DFT results

crystal; symmetry; case; theory; remark; result; experimental value
B1 ZnO; -; -; r²SCAN; -; "orientationally averaged electronic relative permittivity εr,∞ 4.766; directionally averaged long-wavelength refractive index 2.183; double refraction (ne − no) 0.000"; "ZnO (P63mc): electronic permittivity = 3.76; ZnO (hexagonal, P63mc): refractive index = 2.02 (anisotropic); ZnO (zincite, P63mc): size of the birefringence = 0.016 (at 589 nm, natural crystal, 99.63% ZnO)"
Li2YScSe2S2; P2/m, monoclinic; -; r²SCAN+D3(BJ)-ATM; -; "orientationally averaged electronic relative permittivity εr,∞ 6.216; directionally averaged long-wavelength refractive index 2.493"; -
Ba4Bi3SbO10; P1, triclinic; -; GGA-PBEsol; -; "orientationally averaged electronic relative permittivity εr,∞ 5.311; directionally averaged long-wavelength refractive index 2.305"; -
Rb4HI2Cl; Cmmm, orthorhombic; -; r²SCAN; -; "orientationally averaged electronic relative permittivity εr,∞ 2.466; directionally averaged long-wavelength refractive index 1.571"; -
NaAsS2; Pm, monoclinic; -; GGA-PBEsol; doubtful; "orientationally averaged electronic relative permittivity εr,∞ 11.37; isotropic average of the lattice thermal conductivity tensor at 300 K 2.591 W m⁻¹ K⁻¹; κl,avg (300 K, no isotope scattering) 2.597 W m⁻¹ K⁻¹; directionally averaged long-wavelength refractive index 3.372"; -
AgInSO5; C2/c, monoclinic; -; r²SCAN+D3(BJ)-ATM; -; "orientationally averaged electronic relative permittivity εr,∞ 3.291; directionally averaged long-wavelength refractive index 1.814"; -
Na2HgSe2; I4/mmm, tetragonal; +1.6% isotropic strain within the (001) plane; r²SCAN; -; "orientationally averaged electronic relative permittivity εr,∞ 4.069; directionally averaged long-wavelength refractive index 2.017"; -
Cd3Sc3As3Se2S; Cm; -; r²SCAN+D3(BJ); -; "orientationally averaged electronic relative permittivity εr,∞ 6.986; directionally averaged long-wavelength refractive index 2.643"; -
BaN6; Fddd; -; EV93; -; "orientationally averaged electronic relative permittivity εr,∞ 2.834; directionally averaged long-wavelength refractive index 1.683"; -
LaInSe3; Pnma, orthorhombic; -; GGA-PBEsol; doubtful; "orientationally averaged electronic relative permittivity εr,∞ 11.30; directionally averaged long-wavelength refractive index 3.361"; -
K4Rb2Au4BrCl; I-4m2, tetragonal; -; PBEsol+D3(BJ); doubtful; "orientationally averaged electronic relative permittivity εr,∞ 5.002; directionally averaged long-wavelength refractive index 2.237"; -
Ba4SrAu2S2O6; C2/m, monoclinic; -; r²SCAN; -; "orientationally averaged electronic relative permittivity εr,∞ 4.641; directionally averaged long-wavelength refractive index 2.154"; -
Na2LiTaSSe3; Cm, monoclinic; -; GGA-PBEsol; -; "orientationally averaged electronic relative permittivity εr,∞ 2.730; directionally averaged long-wavelength refractive index 1.652"; -
K3RbAu2P2; Pm; -; r²SCAN; doubtful; "orientationally averaged electronic relative permittivity εr,∞ 6.034; directionally averaged long-wavelength refractive index 2.456"; -
LiMgH3; R3c; -; LDA; -; "orientationally averaged electronic relative permittivity εr,∞ 4.214; directionally averaged long-wavelength refractive index 2.053; double refraction (ne − no) 0.016"; -
BeCuAgSiS4; I-4; -; r²SCAN+D3(BJ); -; "orientationally averaged electronic relative permittivity εr,∞ 6.277; directionally averaged long-wavelength refractive index 2.506"; -
Ga5P3As2; Imm2, orthorhombic; -; GGA-PBEsol; doubtful; "orientationally averaged electronic relative permittivity εr,∞ 11.82; directionally averaged long-wavelength refractive index 3.439"; -
SbSAt; P21/m, monoclinic; -; HLE16; -; "orientationally averaged electronic relative permittivity εr,∞ 6.994; directionally averaged long-wavelength refractive index 2.644"; -
Rb2MgI3Cl; Immm, orthorhombic; -; GGA-PBEsol; -; "orientationally averaged electronic relative permittivity εr,∞ 3.326; directionally averaged long-wavelength refractive index 1.824"; -
CsAsSTe; R3m; -; GAM; doubtful; "orientationally averaged electronic relative permittivity εr,∞ 11.52; directionally averaged long-wavelength refractive index 3.394"; -
BaTa2Se6; P-31m, trigonal; -; GGA-PBEsol; doubtful; "orientationally averaged electronic relative permittivity εr,∞ 12.16; directionally averaged long-wavelength refractive index 3.488"; -
BaSr2CdTe4; P2/m, monoclinic; -; GGA-PBEsol; doubtful; "orientationally averaged electronic relative permittivity εr,∞ 8.187; directionally averaged long-wavelength refractive index 2.861"; -
MgSnO3; P21/m; -; GGA-PBEsol; -; "orientationally averaged electronic relative permittivity εr,∞ 3.543; directionally averaged long-wavelength refractive index 1.882"; -
CsAuBr6; R-3; -; r²SCAN+D3(BJ)-ATM; doubtful; "orientationally averaged electronic relative permittivity εr,∞ 6.978; directionally averaged long-wavelength refractive index 2.642"; -
Ac2PH2Br; P-3m1, trigonal; -; GGA-PBEsol; -; "orientationally averaged electronic relative permittivity εr,∞ 7.844; directionally averaged long-wavelength refractive index 2.801"; -
Rb3TaSeTe3; R3m, rhombohedral; -; N12; -; "orientationally averaged electronic relative permittivity εr,∞ 4.520; directionally averaged long-wavelength refractive index 2.126"; -
MgCdO2; I-42d, tetragonal; -; GGA-PBEsol; doubtful; "orientationally averaged electronic relative permittivity εr,∞ 4.455; directionally averaged long-wavelength refractive index 2.111"; -
Na7TaO6; R3, rhombohedral; -; r²SCAN+D3(BJ); -; "orientationally averaged electronic relative permittivity εr,∞ 3.040; directionally averaged long-wavelength refractive index 1.744; double refraction (ne − no) -0.023"; -
Mg2Pb2SeTe3; P-4m2, tetragonal; -; HLE16; -; "orientationally averaged electronic relative permittivity εr,∞ 5.271; directionally averaged long-wavelength refractive index 2.296; double refraction (ne − no) 0.102"; -
Na2InGaS4; I-4, tetragonal; in the Na2InGaSe4 lattice; AK13; -; "orientationally averaged electronic relative permittivity εr,∞ 3.507; directionally averaged long-wavelength refractive index 1.873; double refraction (ne − no) 0.023"; -
In2SiS; I-42d, tetragonal; -; r²SCAN; doubtful; "orientationally averaged electronic relative permittivity εr,∞ 10.31; directionally averaged long-wavelength refractive index 3.211"; -
Na3InCl6; R-3, rhombohedral; -; GGA-PBEsol; -; "orientationally averaged electronic relative permittivity εr,∞ 2.816; directionally averaged long-wavelength refractive index 1.678; double refraction (ne − no) 0.048"; -